Computed values

## trigonal Hf2ZrC2N (space group P-3m1), (10-10) face, t_film = 5.6 Å
TASK results
electron work function: 4.08 eV

## Zr4TiZn (space group P4/mmm), (101) surface, 12.0 Å film
DFT-r2SCAN results
electron work function: 3.36 eV

## monoclinic Ca4PtAu (space group C2/c), (001) face, t_film = 5.5 Å
DFT-HSE06 results
electron work function: 2.75 eV

## LaIrGe2, (001) thin film, thickness ~9 Å, Cu replacing the outermost Ir atoms
DFT-HSE06 results
electron work function: 3.91 eV

## hexagonal HfCu2Al (space group P6_3/mmc), (10-10) face, t_film = 7.2 Å
DFT-HSE06 results
electron work function: 3.92 eV

## Ni3Te2Se4 (space group C2/m), (110) surface, 7.2 Å film
r2SCAN+rVV10 results
electron work function: 5.37 eV

## tetragonal YNiP2 (space group I-4m2), (100) face, t_film = 7.5 Å
DFT-PBEsol results
electron work function: 3.91 eV

## TiRu5Si4 (space group P4/mmm), (110) surface, 6.2 Å film
DFT-PBEsol results
electron work function: 4.87 eV

## trigonal Ba2PdSn6 (space group P-3m1), (10-10) face, t_film = 17.8 Å
HSE12s results
electron work function: 2.99 eV

## monoclinic SrCa4Au2 (space group P2_1/m), (100) face, t_film = 7.6 Å
DFT-PBEsol results
electron work function: 3.04 eV

## orthorhombic OsTe2 (space group Pnnm), (100) face, t_film = 21.1 Å
DFT-HSE06 results
electron work function: 4.62 eV

## marcasite-type NiAs2, (100) face, t_film = 7.1 Å
r2SCAN+rVV10 results
electron work function: 4.98 eV

## triclinic Au3Ge2 (space group P-1), (100) face, t_film = 4.9 Å
DFT-HSE06 results
electron work function: 4.90 eV

## trigonal Mg3RhAg2 (space group P-3m1), (10-10) face, t_film = 3.9 Å
mTASK results
remark: doubtful
electron work function: 2.87 eV

## MgYPt4Al2 (space group R-3m), (11-20) surface, 6.4 Å film
r2SCAN+D3(BJ)-ATM results
electron work function: 4.23 eV

## tetragonal NbPd2 (space group I4/mmm), (110) face, t_film = 7.1 Å
SCAN+rVV10 results
electron work function: 4.75 eV

## rhombohedral Ta3C2 (space group R-3m), (11-20) face, t_film = 7.8 Å
DFT-PBEsol results
electron work function: 3.77 eV

## monoclinic Au3Sn2Sb (space group C2/c), (100) face, t_film = 10.2 Å
DFT-PBEsol results
electron work function: 4.39 eV

## PtPdTe3S, Ni_Pt in a sheet, sublattice concentration 1/4
rVV10 results
remark: doubtful
electron work function: 4.64 eV

## tetragonal Nb5W3 (space group P4/mmm), (110) face, t_film = 11.4 Å
MS-B86bl results
electron work function: 4.47 eV

## tetragonal Y2Au2Bi (space group P4/mbm), (100) face, t_film = 11.8 Å
DFT-r2SCAN results
electron work function: 3.61 eV

## tetragonal Sc2RuZn2 (space group I4/mmm), (101) face, t_film = 6.3 Å
DFT-r2SCAN results
electron work function: 3.27 eV

## gamma-SrRh2As2, (101) face, t_film = 7.6 Å
DFT-HSE06 results
electron work function: 4.08 eV

## Pt2B, (010) thin film, thickness ~8 Å, Ni replacing the outermost Pt atoms
DFT-PBEsol results
electron work function: 4.77 eV

## IrCu, (100) thin film, ≈11-Å-thick layer, film plane {111} in the underlying cubic frame
HISS results
electron work function: 4.85 eV

## Pd2InGa (space group P4/mmm), (110) surface, 6.5 Å film
MVS results
electron work function: 4.59 eV

## cubic PuRu (space group Pm-3m), (110) face, t_film = 14.1 Å
DFT (LDA) results
remark: doubtful
electron work function: 3.37 eV

## cubic MgScPtAu (space group F-43m), (110) face, t_film = 9.2 Å
DFT-r2SCAN results
electron work function: 3.91 eV

## tetragonal Ti3CN2 (space group P4/nmm), (100) face, t_film = 6.0 Å
DFT-r2SCAN results
electron work function: 3.38 eV

## Sc3RhGaAl2Sn2, (010) thin film, film thickness ca. 12 Å, Miller–Bravais indices {10-10} in the hexagonal parent, Mg substitution at the outermost Sc positions
DFT-r2SCAN results
electron work function: 3.91 eV

## NbIrCuAl (space group F-43m), (110) surface, 8.7 Å film
LAK results
electron work function: 4.53 eV

## monoclinic W2NiP3 (space group C2/m), (100) face, t_film = 18.2 Å
DFT-HSE06 results
electron work function: 4.60 eV